LaPdAuSi₂ (I4̄m2) by r2SCAN => plasma frequency ωp 5.31 eV, root-mean-square Fermi velocity 7.57 ×10⁵ m/s, ρλ 13.5 ×10⁻¹⁶ Ω m², ħω_p,min 4.87 eV, largest principal value of ωp 6.10 eV, best-axis ρλ 10.1 ×10⁻¹⁶ Ω m²
BaPd₄Si₄ (I4/m) by r2SCAN => plasma frequency ωp 1.89 eV, root-mean-square Fermi velocity 3.83 ×10⁵ m/s, ρλ 64.6 ×10⁻¹⁶ Ω m², ħω_p,min 1.57 eV, largest principal value of ωp 2.40 eV, best-axis ρλ 42.5 ×10⁻¹⁶ Ω m²
Ba₂Pd₄InAs₃ (P4̄m2) by r2SCAN => plasma frequency ωp 3.76 eV, root-mean-square Fermi velocity 4.39 ×10⁵ m/s, ρλ 16.4 ×10⁻¹⁶ Ω m², ħω_p,min 2.28 eV, largest principal value of ωp 4.32 eV, best-axis ρλ 12.7 ×10⁻¹⁶ Ω m²
CoPt₁₂In₃ (P4/mmm) by r2SCAN => plasma frequency ωp 4.15 eV, root-mean-square Fermi velocity 3.56 ×10⁵ m/s, ρλ 11.2 ×10⁻¹⁶ Ω m², ħω_p,min 3.23 eV, largest principal value of ωp 4.53 eV, best-axis ρλ 9.56 ×10⁻¹⁶ Ω m²
Ca₂MgPd₅Zn₂ (P4/mbm) by r2SCAN => plasma frequency ωp 4.41 eV, root-mean-square Fermi velocity 5.72 ×10⁵ m/s, ρλ 16.4 ×10⁻¹⁶ Ω m², ħω_p,min 3.68 eV, largest principal value of ωp 5.60 eV, best-axis ρλ 12.0 ×10⁻¹⁶ Ω m²
RhPd₂In₃ (P4/mmm) by r2SCAN => plasma frequency ωp 6.06 eV, root-mean-square Fermi velocity 7.85 ×10⁵ m/s, ρλ 11.6 ×10⁻¹⁶ Ω m², ħω_p,min 5.88 eV, largest principal value of ωp 6.14 eV, best-axis ρλ 10.9 ×10⁻¹⁶ Ω m²
CuZr₂Se₄ (Fd3̄m) by r2SCAN => plasma frequency ωp 2.97 eV, root-mean-square Fermi velocity 4.16 ×10⁵ m/s, ρλ 23.9 ×10⁻¹⁶ Ω m²
Sc₆As₂TeS₃ (C2/m) by r2SCAN => plasma frequency ωp 2.98 eV, root-mean-square Fermi velocity 4.12 ×10⁵ m/s, ρλ 24.4 ×10⁻¹⁶ Ω m², ħω_p,min 2.67 eV, largest principal value of ωp 3.34 eV, best-axis ρλ 20.2 ×10⁻¹⁶ Ω m²
Ti₂CoPt₂CuZn₂ (P4̄m2) by r2SCAN => plasma frequency ωp 3.58 eV, root-mean-square Fermi velocity 3.77 ×10⁵ m/s, ρλ 15.0 ×10⁻¹⁶ Ω m², ħω_p,min 3.57 eV, largest principal value of ωp 3.59 eV, best-axis ρλ 14.8 ×10⁻¹⁶ Ω m²
K₂Pd₂NpSe₄ (C2/m) by r2SCAN+rVV10 => plasma frequency ωp 1.68 eV, root-mean-square Fermi velocity 2.21 ×10⁵ m/s, ρλ 40.9 ×10⁻¹⁶ Ω m², ħω_p,min 0.51 eV, largest principal value of ωp 2.68 eV, best-axis ρλ 16.5 ×10⁻¹⁶ Ω m²
NiCuAs (P4/nmm) by r2SCAN => plasma frequency ωp 5.53 eV, root-mean-square Fermi velocity 5.04 ×10⁵ m/s, ρλ 8.40 ×10⁻¹⁶ Ω m², ħω_p,min 5.25 eV, largest principal value of ωp 5.66 eV, best-axis ρλ 7.92 ×10⁻¹⁶ Ω m²
Rb₃ScU₂S₆ (C2/m) by r2SCAN+rVV10 => plasma frequency ωp 0.48 eV, root-mean-square Fermi velocity 1.87 ×10⁵ m/s, ρλ 506 ×10⁻¹⁶ Ω m², ħω_p,min 0.25 eV, largest principal value of ωp 0.56 eV, best-axis ρλ 369 ×10⁻¹⁶ Ω m²
LaZr₃N₄ (P6₃/mmc) by r2SCAN => plasma frequency ωp 4.98 eV, root-mean-square Fermi velocity 6.42 ×10⁵ m/s, ρλ 13.6 ×10⁻¹⁶ Ω m², ħω_p,min 4.83 eV, largest principal value of ωp 5.28 eV, best-axis ρλ 12.0 ×10⁻¹⁶ Ω m²
CaPtAl2Si (I4mm) by r2SCAN => plasma frequency ωp 4.74 eV, root-mean-square Fermi velocity 7.77 ×10⁵ m/s, ρλ 17.5 ×10⁻¹⁶ Ω m², ħω_p,min 3.99 eV, largest principal value of ωp 5.07 eV, best-axis ρλ 15.6 ×10⁻¹⁶ Ω m²
Sr₂CuZn₃Ge₄ (P4̄m2) by r2SCAN => plasma frequency ωp 4.13 eV, root-mean-square Fermi velocity 6.87 ×10⁵ m/s, ρλ 21.7 ×10⁻¹⁶ Ω m², ħω_p,min 3.10 eV, largest principal value of ωp 4.56 eV, best-axis ρλ 18.5 ×10⁻¹⁶ Ω m²
YPtCu (P-6m2) by r2SCAN => plasma frequency ωp 4.79 eV, root-mean-square Fermi velocity 5.44 ×10⁵ m/s, ρλ 12.5 ×10⁻¹⁶ Ω m², ħω_p,min 4.04 eV, largest principal value of ωp 5.12 eV, best-axis ρλ 11.0 ×10⁻¹⁶ Ω m²
ZrAu2Zn8 (Immm) by r2SCAN => plasma frequency ωp 4.02 eV, root-mean-square Fermi velocity 6.11 ×10⁵ m/s, ρλ 20.8 ×10⁻¹⁶ Ω m², ħω_p,min 2.99 eV, largest principal value of ωp 5.31 eV, best-axis ρλ 12.6 ×10⁻¹⁶ Ω m²
La8PtGa2 (C2/m) by r2SCAN => plasma frequency ωp 2.12 eV, root-mean-square Fermi velocity 2.63 ×10⁵ m/s, ρλ 30.7 ×10⁻¹⁶ Ω m², ħω_p,min 1.74 eV, largest principal value of ωp 2.31 eV, best-axis ρλ 26.2 ×10⁻¹⁶ Ω m²
Ta₃WTe₂S₆ (Imm2) by r2SCAN+rVV10 => plasma frequency ωp 2.18 eV, root-mean-square Fermi velocity 2.69 ×10⁵ m/s, ρλ 29.7 ×10⁻¹⁶ Ω m², ħω_p,min 0.41 eV, largest principal value of ωp 2.80 eV, best-axis ρλ 17.5 ×10⁻¹⁶ Ω m²
V₁₂MoAu₃ (Pmmm) by r2SCAN => plasma frequency ωp 1.79 eV, root-mean-square Fermi velocity 1.27 ×10⁵ m/s, ρλ 21.5 ×10⁻¹⁶ Ω m², ħω_p,min 1.55 eV, largest principal value of ωp 1.98 eV, best-axis ρλ 18.0 ×10⁻¹⁶ Ω m²
Ra₂Am(BO₃)₂ (C2/m) by r2SCAN => plasma frequency ωp 0.47 eV, root-mean-square Fermi velocity 1.50 ×10⁵ m/s, ρλ 548 ×10⁻¹⁶ Ω m², ħω_p,min 0.40 eV, largest principal value of ωp 0.50 eV, best-axis ρλ 333 ×10⁻¹⁶ Ω m²
Ca₂ZnRuO₆ (C2/m) by r2SCAN => plasma frequency ωp 1.25 eV, root-mean-square Fermi velocity 1.23 ×10⁵ m/s, ρλ 41.4 ×10⁻¹⁶ Ω m², ħω_p,min 1.15 eV, largest principal value of ωp 1.33 eV, best-axis ρλ 35.7 ×10⁻¹⁶ Ω m²
TiNb₂Sn (P4₂/mmc) by r2SCAN => plasma frequency ωp 3.39 eV, root-mean-square Fermi velocity 2.64 ×10⁵ m/s, ρλ 12.5 ×10⁻¹⁶ Ω m², ħω_p,min 3.35 eV, largest principal value of ωp 3.48 eV, best-axis ρλ 11.7 ×10⁻¹⁶ Ω m²
Sc₃Cu₄Zn₂ (C2/m) by r2SCAN => plasma frequency ωp 3.72 eV, root-mean-square Fermi velocity 3.62 ×10⁵ m/s, ρλ 14.2 ×10⁻¹⁶ Ω m², ħω_p,min 2.82 eV, largest principal value of ωp 4.42 eV, best-axis ρλ 11.0 ×10⁻¹⁶ Ω m²